DFT results

| formula | space group | case | method | remark | result |
|---|---|---|---|---|---|
| amorphous SiO2 with 4.1 OH/nm² | - | reaction O-H* + SiMe3(OMe) → O-SiMe3* + MeOH (first ligand exchange), periodic surface cell, 1.45 nm² | rev-vdW-DF2//r2SCAN+rVV10 | r2SCAN+rVV10 missed its lab check on barriers; one patch of a glass that a learned potential made | Ea from the adsorbed state 1.41 eV; ETS relative to separated reactants 0.43 eV; reverse activation energy from the adsorbed products 1.19 eV; overall barrier height, largest energy difference between any state and a later, higher one, counting desorption 1.41 eV |
| Cu2O(100) model of the Cu native oxide, with 5.6 bridging OH sites per nm² | - | reaction [C4H10O3P]* + Ru(tmm)(CO)3 → [C4H10O3P]Ru(tmm)(CO)2* + CO (Ru(tmm)(CO)3 = tricarbonyl(trimethylenemethane)ruthenium) at a full inhibitor layer of butylphosphonic acid (bound by BuPO3H2 + OH* → PC4H10O3* + H2O; 5.6 per nm²), less one molecule per cell,, 1.43 nm² periodic slab, gas held at 10 Pa | transition-state theory on optB88-vdW//r2SCAN+rVV10 | not checked against measurements; from a constrained structure, not a true saddle; other bonds change too; the reference layer relaxed to a lower form; with estimated vibrations | decadic logarithm of the rate coefficient in s⁻¹ for reaction out of the adsorbed state at 250 °C -32.5 |
| Al | Fm-3m | Si-F pair (Si on Al's site and F off-centre on a vacant Al site), 108-site supercell | DFT (r2SCAN) | - | Si–F interatomic distance (most energetically favourable geometry identified) 3.23 Å |
| pristine p(2×2)-reconstructed Si(100) with buckled dimers | - | surface Si atom (bonded to 3 Si, and to N of the adsorbate; 0.2 Å below the adsorbate-free surface's top heavy atom) beside the adsorbed product of the step Hf(NEtMe)4 → Hf(NEtMe)3* + NEtMe*, adsorbed at an areal density of 0.85/nm² | r2SCAN on r2SCAN+rVV10 geometries | the product may have lower forms | atoms-in-molecules (AIM) charge on Si in the ground state 0.87 e; Si Bader charge (core-hole state, incl. hole charge) -0.25 e |
| CHCHO/Ir(211) adsorption system | - | - | r2SCAN+rVV10//rev-vdW-DF2 | the same calculation in rev-vdW-DF2 missed its lab check | E_form (ref. CH4(g), H2O(g), H2(g)) 1.69 eV |
| a free-standing (111) film of 3 cation layers cut from polar orthorhombic (Pca21) HfO2 | - | polar axis c, with 1 × (OH⁻ added on the positive face and H⁺ added on the negative face) per 45 Å² cell | one-shot HSE06 on r2SCAN+rVV10 orbitals and geometries | not checked against measurements; sensitive to the arrangement of H | ionisation potential shift relative to the clean slab (measured from the bulk valence band maximum, averaged over the two faces) -0.58 eV |
| a-InGaZnO4 | - | O atom (bonded to 2 In and 2 Zn; 2.61 Å from the defect) at an O vacancy holding one H (charge +1; as H on metal; the missing O was bonded to 1 In and 2 Ga; nearest metals Ga at 1.9 Å, Ga at 2.1 Å, In at 2.3 Å, Zn at 2.8 Å and Zn at 3.1 Å) | HSE06 on r2SCAN geometries | such values missed their lab check; a learned potential made the glass; includes a lasting rearrangement of the glass | oxygen-17 quadrupolar coupling C_Q -2.06 MHz |
| amorphous HfO2/amorphous InGa3Zn2O8 heterostructure | - | model's only O atom bonded to two In and one Ga in the amorphous InGa3Zn2O8 in a stack | PBEsol on HSE06 geometries | atoms' shifts narrowly missed their lab check; one small model of the interface | initial-state XPS shift of the O 1s line relative to its mean position within the amorphous InGa3Zn2O8 -0.25 eV |
| amorphous gallium zinc oxide (Ga:Zn = 5:1 in atomic ratio) with interstitial hydrogen | - | 174-atom model no. 8 | DD-PBE0 + transition-state theory with r2SCAN prefactors | a learned potential made the glass; the activation energy is too high, to judge by measurements | activation energy for defect diffusion (charge +1, 100–400 °C) 1.34 eV; log10 of the pre-exponential factor of the diffusion coefficient in cm²/s, q = +1, from 100 to 400 °C -0.9 |
| enargite-type Cu3SbS4 | - | r2SCAN-relaxed structure, c < b < a | LAK + Boltzmann transport with a constant relaxation time | the same calculation in r2SCAN missed its lab check on Hall coefficients for a constant mean free path; its Fermi surface is small, so slight doping could change this greatly; it has a gap, or nearly one, in some functional, so may be no metal | ordinary Hall effect (OHE) coefficient in a weak a-axis magnetic field at 295 K (negative for electrons) -16200 ×10⁻¹⁰ m³/C; ordinary low-field Hall coefficient RH for B ∥ b at 295 K (negative for electrons) -15800 ×10⁻¹⁰ m³/C; ordinary weak-field Hall coefficient at 295 K with the field along the c axis (negative for electron-like carriers) -17100 ×10⁻¹⁰ m³/C; orientationally averaged weak-field ordinary Hall coefficient at 295 K -16400 ×10⁻¹⁰ m³/C |
| amorphous 2:1:1 indium-gallium-zinc oxide | - | O atom (bonded to 3 In and 1 Ga; 3.21 Å from the defect) at interstitial H (charge +1; as a hydroxyl; nearest metals Zn at 2.3 Å, In at 2.6 Å, In at 2.7 Å, In at 2.9 Å and In at 2.9 Å) | DFT (r2SCAN) | such values missed their lab check; a learned potential made the glass | oxygen-17 quadrupolar coupling C_Q -3.48 MHz; EFG asymmetry parameter η 0.48 |
| Ga8CoLu2 | P4/mmm | at the r2SCAN equilibrium geometry | PBEsol + Boltzmann transport with a constant mean free path | the same calculation in r2SCAN missed its lab check; so anisotropic that a polycrystal's value can lie far from the mean | ordinary Hall effect (OHE) coefficient in a weak a-axis magnetic field at 295 K (negative for electrons) -2.26 ×10⁻¹⁰ m³/C; ordinary weak-field Hall coefficient at 295 K with the field along the c axis (negative for electron-like carriers) -3.34 ×10⁻¹⁰ m³/C; orientationally averaged weak-field ordinary Hall coefficient at 295 K -2.62 ×10⁻¹⁰ m³/C |
| the gas-phase dissociative ionization e⁻ + P(NH2)2 → P(NH2) + NH2⁺ + 2 e⁻ | - | - | PBE0-D3(BJ)//ωB97X-D3(BJ) | not checked against measurements; a ground state's spin is unsure | 0 K thermochemical threshold energy 14.37 eV |
| amorphous Al2SiO5 | - | one triplet O2 molecule, at one cell's bottleneck, in a ring of 3 Al, 3 Si and 6 O atoms, centred 1.58 Å from the nearest atom of the undisturbed glass, closest contact O to O 2.38 Å, at the transition state | r2SCAN+rVV10 | a learned potential made the glass; bonds of the glass change; the search can miss sites where the gas takes an electron or reacts | molecular Bader charge -0.12 e; retained fraction of the free molecule's spin moment, m/m_free 0.95; bond length r of the molecule 1.234 Å; maximum atomic displacement of the glass 0.76 Å; deformation energy of the glass 0.69 eV; residual network strain energy once the penetrant is removed 0.17 eV |
| polar orthorhombic (Pca21) Hf0.5Zr0.5O2 with Si on 3.12% of the cation sites and uncompensated vacancies on 3.12% of the O sites | - | stress-free, one quasi-random Zr16Hf15SiO62 cell, single domain, axis 1 the long one and 3 along the polarization as counted from fluorite | DFT-PBEsol | not checked against measurements | piezoelectric stress constant e33 -1.21 C/m2; piezoelectric stress constant e31 -1.47 C/m2; piezoelectric stress constant e32 -1.65 C/m2; piezoelectric stress constant e15 -0.18 C/m2; piezoelectric stress constant e24 0.64 C/m2 |
| the reaction SiHN(CH3)2* → SiN(CH3)2* + H* on Mo(110) | - | - | harmonic transition-state theory on optB88-vdW//rev-vdW-DF2 | the same calculation in rev-vdW-DF2 missed its lab check on barriers | lg(k_fwd/s⁻¹) at 200 °C 12.9; lg(k_fwd/s⁻¹) at 300 °C 12.9; lg(k_fwd/s⁻¹) at 400 °C 12.9; log₁₀(k_−1/s⁻¹), reverse step, per site with θ = 1 for each reacting adsorbate, T = 300 °C 9.5 |
| LuAl2 | Fd-3m | vacancy on the Lu sublattice | DFT (r2SCAN) | - | relaxation volume V_rel calculated with a supercell of 192 lattice sites -3.7 Å^3; vacancy-to-nearest-Lu distance 3.17 Å |
| TaNF* + HF* formation from Ta(HF)NF* on the (10-11) plane of ε-TaN with a terminating N layer | - | - | r2SCAN+rVV10//rev-vdW-DF2 | the same calculation in rev-vdW-DF2 missed its lab check; freeing the products takes more than this barrier; a reactant or product has no intact minimum | activation barrier relative to the adsorbed reactant 0.42 eV |
| surface reaction CH3C(O)2CHC(CH3)O_ads → CH3C(CH)O_ads + CH3C(O)O_ads over Cu(111) | - | - | rev-vdW-DF2 | this method missed its lab check | activation barrier relative to the adsorbed reactant 0.43 eV |
| Al3Ni2 | P-3m1 | randomly distributed Ni_Al substitutional defects, 6.0 defects per 100 lattice sites, i.e. 10% of the Al sublattice | DFT-PBEsol | - | electronic density of states at the Fermi energy, N(EF) 0.43 states/(eV atom) |
| amorphous 1:3:6 indium-gallium-zinc oxide | - | O atom (bonded to 1 Ga and 3 Zn; 3.01 Å from the defect) at an O vacancy holding one H (charge +1; as H on metal; the missing O was bonded to 1 In, 1 Ga and 1 Zn; nearest metals Ga at 2.0 Å, Zn at 2.3 Å, In at 2.7 Å, Zn at 3.3 Å and Zn at 3.5 Å) | DFT (r2SCAN) | not checked against measurements; a learned potential made the glass; includes a lasting rearrangement of the glass; without the cell's charged background, about 0.2 eV higher per unit of positive charge; with the core hole its sign may differ | initial-state ΔBE(O 1s) vs. the O mean in the defect-free film 0.31 eV; initial-state ΔBE(O 1s) vs. the same atom without the defect -0.05 eV |
| hydroxylated (-111) face of monoclinic-phase ZrO2 bearing 4.5 bridging OH groups per square nanometer | - | surface Zr atom (bonded to 7 O; 1.5 Å below the adsorbate-free surface's top heavy atom) beside reacted benzotriazole (split into C6H4N3 (on Zr) and H (on O)), adsorbed at an areal density of 0.75/nm² | r2SCAN on r2SCAN+rVV10 geometries | other products may be lower | atoms-in-molecules (AIM) charge on Zr in the ground state 2.67 e; Zr Bader charge (core-hole state, incl. hole charge) 2.73 e |
| sublimation 1/2 In2(C7H17N2O)2(Me)4(s) → InC9H23N2O(g) (C7H17N2O has SMILES CN(C)CC([O-])CN(C)C) | - | molecular crystal, space group P-1, 1 formula unit per primitive cell, an ordered model of a disordered crystal | rev-vdW-DF2 | this method missed its lab check on differences between like compounds; this functional's sublimation energies depend on the pseudopotentials | electronic sublimation energy (no vibrational corrections) 154.6 kJ mol⁻¹; ΔH_subl at T = 298 K 150.1 kJ mol⁻¹ |
| wurtzite GaN with Sc on 33.3% of the cation sites | - | stress-free, one quasi-random Ga32Sc16N48 cell, uniform polarization reversal through the layered hexagonal structure | DFT-PBEsol | not checked against measurements | activation barrier for ferroelectric switching 181.5 meV per formula unit; ΔE between final and initial polarization states, E_final − E_initial, with dopants kept on their original sites 0.5 meV per formula unit |
| CNH2* → CNH* + H* on Ni/Si-terminated NiSi(111) | - | - | harmonic transition-state theory on RPBE//rev-vdW-DF2 | - | lg(k_fwd/s⁻¹) at 200 °C 6.3; lg(k_fwd/s⁻¹) at 300 °C 7.5; lg(k_fwd/s⁻¹) at 400 °C 8.4; log₁₀(k_−1/s⁻¹), reverse step, per site with θ = 1 for each reacting adsorbate, T = 300 °C 3.6 |
| 2H-WSe2 | P63/mmc | O on Se's site, in the growth that favours it most, with chemical potentials relative to the elements of -3.22 eV for O and -0.92 eV for Se | r2SCAN+rVV10 with HSE06 band edges | not checked against measurements | energy of formation for net charge 0 with the electron chemical potential at the VBM 0.71 eV; ΔHf (EF = E_VBM + Eg/2) 0.71 eV |
| isolated Os⁰–Pb⁰ atom pair | - | lowest electronic state found, relative to the separated-atom limit | scalar-relativistic CCSD(T) | not checked against measurements; lacks spin-orbit coupling, which matters here | interaction energy at a separation of 2 Å 1.958 eV; interaction energy at a separation of 2.2 Å -1.423 eV |
| corundum (alumina) | - | O-site F, minimum-energy configuration at every charge state | hybrid DFT (HSE06) | not checked against measurements | lowest eigenvalue of the elastic dipole tensor in charge state +1, with the Fermi level at the VBM (positive for lattice expansion) -2.0 eV; intermediate principal component of the defect elastic dipole in charge state +1, Fermi energy at the valence-band maximum, positive for a defect that expands the host 1.3 eV; maximum eigenvalue of the elastic dipole tensor Pij for q = +1 and EF = E_VBM (positive = expansive) 8.2 eV |
| gas-phase reaction TaCl5 + H2S → TaCl4(SH) + HCl | - | - | CCSD(T)//PBE0-D3(BJ) | not checked against measurements; the barrier from the reactants' complex may be much higher | one-step barrier height in enthalpy at 298 K with respect to the free reactants 28.0 kJ mol⁻¹ |
| N vacancy close to the GaN(1-100)/SiO2 interface | - | GaN side of interface 2, depth 1.8 Å, 4 Ga first neighbours | TASK | one site in one model; the defect moves or rebonds away from this site; a charge may be bound only by the small cell; the same calculation in HSE06 missed its lab check | effective correlation energy U (negative for negative-U behavior), charge state +2 1.42 eV; effective correlation energy U (negative for negative-U behavior), charge state +1 3.83 eV |
| bixbyite In2O3 | Ia-3 | interstitial Fe, charge +2, 4 unpaired electrons, no free-carrier scattering, 1e20 defects/cm³, 300 K, relaxation-time approximation | HSE06 (partly with r2SCAN force constants) + T-matrix and Boltzmann transport | the same calculation in r2SCAN missed its lab check on dopants that give free carriers; the defect's scattering is probably a little low; leaves out scattering by the defect's spin or reorientation; may not be converged in the phonon mesh; rough, as an atom is too loosely held to be harmonic; rough, as it relaxed to another structure than r2SCAN's; that move may be an artifact of one k-point | vibrational frequency below which modes carry 50% of the phonon heat flux 1.3 THz; mean free path below which phonons carry 50% of the heat 55 nm |
| tantalum phosphide | I41md | isolated 0.65 nm thick (112) slab, Ta-terminated upper face, dissimilar lower face, 6 atomic layers | DFT (r2SCAN) | magnetic here, unlike the bulk, perhaps spuriously | optimized spacing between atomic layers 1 and 2 counted from the top surface (negative since the layers have crossed) -0.038 Å; optimized spacing between layers 2 and 3, counted from the top surface 1.997 Å; optimized spacing between layers 3 and 4, counted from the top surface 0.426 Å |